Within rev-vdW-DF2//r2SCAN+rVV10, the reaction Mo(NMe2)4 → C8H23MoN4* + H* (by C-H scission; Mo(NMe2)4 = tetrakis(dimethylamido)molybdenum) at a full inhibitor layer of acetylacetone (enol) (bound by Hacac → C5H7O2* + ½ H2; 3.3 per nm²) on Mo (110), bare (1.54 nm² of surface per supercell) (remark: not checked against measurements; an unconfirmed saddle) is found to have a transition-state energy (relative to the separated reactants) of 1.65 eV, an activation barrier (from the adsorbed state) of 2.26 eV and a shift of the transition-state energy by the inhibitor (inhibited less uninhibited surface, each at its best site) of 5.18 eV.
zinc-blende-type GaN alloyed with Mg and Ti at cation fractions of 16.7% and 16.7%, respectively (stress-free, Ga$_{32}$Mg$_8$Ti$_8$N$_{48}$ SQS supercell, one configuration) was studied in r2SCAN+rVV10 (remark: not checked against measurements), where its energy relative to the wurtzite phase equals 15.9 meV per formula unit.
Within PBE0-D3(BJ)//ωB97X-D3(BJ), dissociative ionization of gaseous SiHCl$_3$ into SiHCl$_2$ + Cl⁺ + 2 e⁻ by electron impact (remark: not checked against measurements) is found to have a thermochemical threshold energy at 0 K of 17.58 eV.
The band of the Si-H stretch of SiH bonded to B and two Si (one mode per cell) at the reacting site after the step BH3(g) + H* → BH2* + H2(g) (at a surface Si atom) on Si(001)-(2×1) surface covered with adsorbed hydrogen (computational cell 2.4 nm² in area) was studied in rev-vdW-DF2 (remark: not checked against measurements; the product may have lower forms), where its infrared intensity (per cell, field normal to the surface) equals 10 km/mol.
gaseous RhCp(CO)(CNMe) (name: carbonyl(cyclopentadienyl)(methyl isocyanide)rhodium) was studied in ωB97M-V//ωB97X-D3(BJ), where its C 2p share of the orbital emptied by vertical ionization equals 52 %, its Rh 4d share of the orbital emptied by vertical ionization equals 35 %, its N 2p share of the orbital emptied by vertical ionization equals 5 %, its O 2p share of the orbital emptied by vertical ionization equals 5 % and its root-mean-square radius of the orbital emptied by vertical ionization equals 2.1 Å.
thermal ALD of Rh on Rh(111) using Rh(C$_2$H$_4$)$_2$(acac) and N$_2$H$_4$ (doses: 10 Pa for 2 s then 100 Pa for 10 s, with 5 s purges, acac: acetylacetonate) was studied in a mean-field microkinetic model on r2SCAN+rVV10//rev-vdW-DF2 (worse than guessing on published processes) (remark: this model missed its lab check; the model has no sink for the precursor's carbon, so any that stays limits growth; the slab's lower magnetic state isn't used; self-limited growth), where its net Rh growth per cycle (300 °C) equals 2.9 atoms/nm² and its net Rh growth per cycle (400 °C) equals 3.4 atoms/nm².
single Pt atom on suspended 1H-MoS$_2$ monolayer with a 21.8° 5-7 tilt grain boundary having S-S bonds was studied in rev-vdW-DF2 on r2SCAN+rVV10 geometries (remark: the same calculation in r2SCAN+rVV10 missed its lab check), where its binding energy (at its deepest site, against the free atom, positive if bound) equals 5.92 eV, its energy relative to the free atom (at the transition state for passing through) equals -4.32 eV, its energy relative to an adatom on the pristine sheet (at its deepest site) equals -2.84 eV and its energy relative to an adatom on the pristine sheet (at the transition state for passing through) equals -1.24 eV.
the gas-phase dissociative ionization e⁻ + Ru(NH3) → Ru + NH3⁺ + 2 e⁻ was studied in ωB97M-V//ωB97X-D3(BJ) (remark: not checked against measurements; a ground state's spin is unsure; an atom's spin-orbit lowering may be too small), where its thermochemical threshold energy at 0 K equals 10.53 eV.
Within r2SCAN + SOC, B19 IrMo (space group Pmma) (remark: not checked against measurements) is found to have a ballistic conductance per area (across the (001) plane) of 0.864 ×10¹⁵ S/m², a ballistic conductance per area (across the (100) plane) of 0.972 ×10¹⁵ S/m², a ballistic conductance per area (across the (010) plane) of 1.10 ×10¹⁵ S/m², a ballistic conductance per area (across the (110) plane) of 1.10 ×10¹⁵ S/m², a ballistic conductance per area (across the (101) plane) of 0.970 ×10¹⁵ S/m² and a ballistic conductance per area (across the (011) plane) of 1.06 ×10¹⁵ S/m².
WF6 adsorbed on a full inhibitor layer of acetic acid (bound by AcOH + NH2* → C2H3O2* + NH3; 4.3 per nm²), less one molecule per cell, on NH$_2$/NH-terminated amorphous Si$_3$N$_4$ (4.3 NH$_2$/nm², 4.3 NH/nm²) (1.16 nm² of surface per supercell) was studied in transition-state theory on r2SCAN+rVV10 (remark: not checked against measurements; one patch of a glass that a learned potential made; the slab has a lower form; with estimated vibrations), where its Arrhenius activation energy of molecular desorption (400 °C) equals 0.80 eV, its log10 of the prefactor of molecular desorption in s⁻¹ (400 °C) equals 17.2, its log10 of the rate constant of molecular desorption in s⁻¹ (250 °C) equals 9.5, its log10 of the rate constant of molecular desorption in s⁻¹ (400 °C) equals 11.2 and its log10 of the rate constant of molecular desorption in s⁻¹ (550 °C) equals 12.3.
Within RPBE on r2SCAN geometries, Si migration by the interstitial mechanism in Ti (space group P63/mmc) (remark: the same calculation in r2SCAN missed its lab check) is found to have an energy of the highest saddle above the substitutional guest of 2.51 eV.
Within PBEsol, Pt on Si's site in NiSi (space group Pnma) (remark: not checked against measurements) is found to have a formation energy relative to that of Pt's most stable site (extreme Ni-rich limit, where a native defect costs no energy) of 0.17 eV, a formation energy relative to that of Pt's most stable site (extreme Si-rich limit, where a native defect costs no energy) of 4.30 eV and a formation energy relative to that of Pt's most stable site (chemical potentials midway between their two extremes) of 2.23 eV.